Computed values

Li2SnWO6 (R3) by PET-OMat-S+D3(BJ) (machine-learned potential) => elastic constant C44 88.76 GPa, Poisson's ratio (Hill average) 0.242, longitudinal speed of sound in a polycrystal 6.179 km/s, transverse speed of sound in a polycrystal 3.604 km/s, elastic Debye temperature 541.9 K
YAlO3 (R32) by MACE-MPA-0 (machine-learned potential) => elastic constant C44 68.88 GPa
Fe2CoNi (R-3m) by MEAM (force field) => elastic constant C44 61.03 GPa, Poisson's ratio (Hill average) 0.338, longitudinal speed of sound in a polycrystal 5.873 km/s, transverse speed of sound in a polycrystal 2.905 km/s, elastic Debye temperature 430.8 K
GaBP2 (P3m1) by PET-MAD-S 1.6 (machine-learned potential) => elastic constant C44 69.64 GPa, Poisson's ratio (Hill average) 0.210, Vickers hardness (empirical estimate) 12.19 GPa, longitudinal speed of sound in a polycrystal 7.646 km/s, transverse speed of sound in a polycrystal 4.633 km/s, elastic Debye temperature 608.4 K
Cs2FCl (R-3m) by SevenNet-0 (machine-learned potential) => elastic constant C44 8.32 GPa, Poisson's ratio (Hill average) 0.319, longitudinal speed of sound in a polycrystal 2.635 km/s, transverse speed of sound in a polycrystal 1.357 km/s, elastic Debye temperature 137.6 K
Sr2TaSnO6 (P4/mmm) by MACE-MPA-0 (machine-learned potential) => elastic constant C44 55.26 GPa
21R-carborundum (R3m) by SevenNet-l3i5 (machine-learned potential) => elastic constant C44 107.2 GPa, Poisson's ratio (Hill average) 0.247, Vickers hardness (empirical estimate) 18.87 GPa, longitudinal speed of sound in a polycrystal 10.82 km/s, transverse speed of sound in a polycrystal 6.276 km/s, elastic Debye temperature 947.1 K [lab value: longitudinal speed of sound 13270 m/s (21R, 300 K); SiC (3C, F-43m): Debye temperature 1200 K; SiC (4-layer polytype, P63mc): Knoop hardness 23.9 GPa (ceramic, 300 g load, mixed 4H/6H, powder with 0.98 wt% O, 3.12 g/cm3); SiC (phase not stated): transverse speed of sound 7.6 km/s (macroscopically isotropic); SiC (α, P63mc): Poisson's ratio 0.19 (ceramic)]
InGa2As3 (P3m1) by PET-OMat-S+D3(BJ) (machine-learned potential) => elastic constant C44 26.97 GPa, Poisson's ratio (Hill average) 0.282, Vickers hardness (empirical estimate) 4.650 GPa, longitudinal speed of sound in a polycrystal 4.355 km/s, transverse speed of sound in a polycrystal 2.401 km/s, elastic Debye temperature 273.1 K
Hf3W2N5 (R-3m) by MACE-MPA-0 (machine-learned potential) => elastic constant C44 139.5 GPa, Poisson's ratio (Hill average) 0.349, longitudinal speed of sound in a polycrystal 5.320 km/s, transverse speed of sound in a polycrystal 2.561 km/s, elastic Debye temperature 383.6 K
Ba2ZrSnO6 (P4/mmm) by rigid-ion Morse (force field) => elastic constant C44 89.41 GPa
ZrMoS4 (P-6m2) by PBE+D3(BJ) => elastic constant C44 8.39 GPa
Y2ScAlO6 (P-6m2) by SevenNet-0 (machine-learned potential) => elastic constant C44 89.51 GPa, Poisson's ratio (Hill average) 0.318, longitudinal speed of sound in a polycrystal 7.486 km/s, transverse speed of sound in a polycrystal 3.866 km/s, elastic Debye temperature 548.0 K